Simulation summary

Compound	Space group	Case	Theory	Remark	Result
PtCo2Rh3Al6	Cmmm	-	optB88-vdW	-	DOS within ~0.4 eV of EF 0.453 states/eV per atom; near-EF spin polarization 7.70 %; largest atomic spin magnetic moment 0.323 μ_B
Pt5Ni3Ge7Si	Pm	Al on the Ge site (site 7 of 7), 1 out of 21	optB88-vdW	-	DOS within ~0.4 eV of EF 0.308 states/eV per atom
PdAu14In	Amm2	neutral Au-site vacancy (site 6 of 7), 32 atoms/cell	HSEsol	-	DOS within ~0.4 eV of EF 0.225 states/eV per atom
MgLaCoAl2	P4/mmm	-	r2SCAN	-	DOS within ~0.4 eV of EF 0.371 states/eV per atom
Ag7Al	Pmmm	Au on the Ag site (site 3 of 4), 1 out of 28	r2SCAN	-	DOS within ~0.4 eV of EF 0.260 states/eV per atom
Ba2Mg3In4Al	P-4m2	Cd on the In site (site 3 of 3), 1 out of 16	PBEsol	-	DOS within ~0.4 eV of EF 0.457 states/eV per atom
LaPtIn3	I4mm	Hg on the In site (9-fold site), 1 out of 15	HSE12s	-	DOS within ~0.4 eV of EF 0.410 states/eV per atom
titanium ditelluride	P63mc	neutral Te-site vacancy (site 2 of 2), 24 atoms/cell	rVV10	-	DOS within ~0.4 eV of EF 0.768 states/eV per atom
AgRhAl4Cu4	P4/m	-	SCAN+rVV10	-	DOS within ~0.4 eV of EF 0.221 states/eV per atom
Nb2MoRu	Fm-3m	neutral Ru vacancy, 32-atom cell	r2SCAN	-	DOS within ~0.4 eV of EF 0.427 states/eV per atom
Ti2V2CN3	R-3m	-	PBEsol	-	DOS within ~0.4 eV of EF 0.559 states/eV per atom
ZrNbW4	F-43m	Hf substituting for W, 1 in 16	LDA	-	DOS within ~0.4 eV of EF 0.532 states/eV per atom
NbPt2	Immm	Cd on the Pt site, 1 out of 18	optB88-vdW	-	DOS within ~0.4 eV of EF 0.565 states/eV per atom
BaGe3	I4/mmm	Ca on the Ba site (12-fold site), 1 out of 8	HSE06	-	DOS within ~0.4 eV of EF 0.325 states/eV per atom
Ag2Cu3Al8	Cmmm	-	HSEsol	-	DOS within ~0.4 eV of EF 0.205 states/eV per atom
FeCo3PtNi3	P2/m	Mn substituting for Co (next to 2 Co, 2 Fe, 6 Ni and 2 Pt), 1 in 12	optPBE-vdW	-	DOS within ~0.4 eV of EF 1.128 states/eV per atom; near-EF spin polarization -44.61 %; M_tot per cell 40.5 μ_B; largest atomic spin magnetic moment 3.045 μ_B
CoAl7	P2/m	-	LDA	-	DOS within ~0.4 eV of EF 0.467 states/eV per atom
BaNi3Ge2	P63/mmc	neutral Ge-on-Ni antisite (12-fold site), 36-atom cell	PBEsol	-	DOS within ~0.4 eV of EF 0.621 states/eV per atom
beta1-Cu3Al	Fm-3m	Ir on the Al site, 1 out of 8	LDA	-	DOS within ~0.4 eV of EF 0.288 states/eV per atom
TiW2Mo4Al	R-3m	Ta on the Mo site (next to 1 Al, 3 Ti and 4 W), 1 out of 16	r2SCAN+SOC	-	DOS within ~0.4 eV of EF 0.758 states/eV per atom
PdAgCu4Sn2	Pm	neutral antisite Pd on the Ag sublattice, 32 atoms/cell	HSE06	-	DOS within ~0.4 eV of EF 0.258 states/eV per atom
BaCaMg	I4mm	Zn on the Mg site, 1 out of 9	HSE06	-	DOS within ~0.4 eV of EF 0.903 states/eV per atom
CaPdIn5	P4/mmm	neutral Ca-site vacancy, 28 atoms/cell	r2SCAN	doubtful	DOS within ~0.4 eV of EF 0.347 states/eV per atom
Y3InO	P63/mmc	S on the O site, 1 out of 6	r2SCAN+D3(BJ)-ATM	-	DOS within ~0.4 eV of EF 0.794 states/eV per atom